Simulation summary

formula & space group & case & theory & remark & result \\
\hline
wurtzite BeSe & P63mc & +3% biaxial strain in the (0001) plane, other dimensions held & GFN1-xTB (tight binding) & - & strain energy E$_s$ 20.81 meV/atom; average in-plane stress (tensile positive) 6.102 GPa \\
Ti$_4$C$_3$ & R3m, #160 & -2% uniaxial strain along [0001] & GFN1-xTB (tight binding) & - & strain energy E$_s$ 4.127 meV/atom; σ$_{uniaxial}$ (tensile > 0) -6.002 GPa \\
LuOs$_3$B$_2$ & P6/mmm, #191 & -1.6% biaxial strain in the (10-10) plane & PET-MAD-S 1.6 (machine-learned potential) & - & strain energy E$_s$ 6.822 meV/atom; average in-plane stress (tensile positive) -5.175 GPa \\
ordered CoGe$_{0.625}$Si$_{0.375}$ & R3, #146 & +6.75% shear strain between [0001] and [1-100] & SevenNet-0 (machine-learned potential) & - & strain energy E$_s$ 9.284 meV/atom; shear stress 3.695 GPa \\
CsGeI2Br & Pmmm & -0.8% biaxial strain in the (001) plane & SevenNet-0 (machine-learned potential) & - & strain energy E$_s$ 0.539 meV/atom; average in-plane stress (tensile positive) -0.273 GPa \\
InCu$_7$O$_4$ & C2/m, #12 & +2.25% biaxial strain in the (001) plane & PBEsol & - & strain energy E$_s$ 1.579 meV/atom; average in-plane stress (tensile positive) 0.833 GPa \\
C$_2$Si & P3m1, #156 & -1.2% biaxial strain in the (0001) plane & non-SCC DFTB (tight binding) & - & strain energy E$_s$ 5.343 meV/atom; average in-plane stress (tensile positive) -7.947 GPa \\
CoAl$_3$ & P4/mmm, #123 & -1.2% uniaxial strain along [100] & PET-OMat-S (machine-learned potential) & - & strain energy E$_s$ 1.185 meV/atom; σ$_{uniaxial}$ (tensile > 0) -2.296 GPa \\
Mo$_5$Ag & P2/m, #10 & +2% uniaxial strain along [001], other dimensions held & MACE-MPA-0 (machine-learned potential) & - & strain energy E$_s$ 5.962 meV/atom; σ$_{uniaxial}$ (tensile > 0) 5.759 GPa \\
Zr$_2$Mo$_2$InTe$_8$ & Imm2, #44 & +1% biaxial strain in the (001) plane & MACE-MPA-0 (machine-learned potential) & - & strain energy E$_s$ 1.223 meV/atom; average in-plane stress (tensile positive) 0.663 GPa \\
rock-salt nickelous oxide & - & -1.5% biaxial strain in the (001) plane & LDA & not the ground state; doubtful & strain energy E$_s$ 2.329 meV/atom; average in-plane stress (tensile positive) -5.908 GPa \\
GeSi$_2$N$_4$ & Cc, #9 & -1% biaxial strain in the (001) plane & PBE & - & strain energy E$_s$ 3.353 meV/atom; average in-plane stress (tensile positive) -5.075 GPa \\
TaMo$_2$CN$_2$ & Cm, #8 & -0.8% biaxial strain in the (100) plane & PET-OMat-S (machine-learned potential) & - & strain energy E$_s$ 3.110 meV/atom; average in-plane stress (tensile positive) -5.888 GPa \\
Sn$_3$Bi$_2$ & Pn$\bar{3}$m, #224 & +3% uniaxial strain along [111] & MACE-MPA-0 (machine-learned potential) & - & strain energy E$_s$ -0.305 meV/atom; σ$_{uniaxial}$ (tensile > 0) -0.101 GPa \\
PbHgSe$_2$ & - & nanosheet, +1.5% biaxial strain in its plane & LDA & - & strain energy E$_s$ 3.492 meV/atom; average in-plane stress σ$_{2D}$ (+ tensile, − compressive) 0.973 N/m \\
Ni6GaAl & P4/mmm & +2% biaxial strain in the (001) plane, other dimensions held & PET-OMat-S (machine-learned potential) & - & strain energy E$_s$ 10.39 meV/atom; average in-plane stress (tensile positive) 7.085 GPa \\
barium metaantimonate & P$\bar{3}$1m, #162 & +1.6% biaxial strain in the (0001) plane, other dimensions held & PBEsol & - & strain energy E$_s$ 7.090 meV/atom; average in-plane stress (tensile positive) 4.473 GPa \\
WMoO6 & P4/n & -0.75% uniaxial strain along [100] & PET-OMat-S (machine-learned potential) & - & strain energy E$_s$ 0.347 meV/atom; σ$_{uniaxial}$ (tensile > 0) -1.048 GPa \\
SnGe$_2$N$_4$ & Imma, #74 & -2% biaxial strain in the (001) plane & PET-OMAD-S (machine-learned potential) & - & strain energy E$_s$ 10.65 meV/atom; average in-plane stress (tensile positive) -7.949 GPa \\
Hg$_3$ZnSe$_2$TeS & Pm, #6 & -2% biaxial strain in the (001) plane & PBEsol & - & strain energy E$_s$ 5.574 meV/atom; average in-plane stress (tensile positive) -1.546 GPa \\
In$_6$GaAs$_7$ & R3m, #160 & -0.5% biaxial strain in the (0001) plane & LDA & - & strain energy E$_s$ 0.527 meV/atom; average in-plane stress (tensile positive) -0.639 GPa \\
Mg$_2$TiSiO$_6$ & R3, #146 & -0.8% biaxial strain in the (10-10) plane & r2SCAN & - & strain energy E$_s$ 1.589 meV/atom; average in-plane stress (tensile positive) -2.988 GPa \\
SnGe2SiO8 & Imm2 & +3% biaxial strain in the (100) plane, other dimensions held & MACE-MPA-0 (machine-learned potential) & - & strain energy E$_s$ 29.19 meV/atom; average in-plane stress (tensile positive) 14.47 GPa \\
Sc2GaAlN4 & P3m1 & -3% biaxial strain in the (0001) plane & PBEsol & - & strain energy E$_s$ 19.59 meV/atom; average in-plane stress (tensile positive) -8.780 GPa \\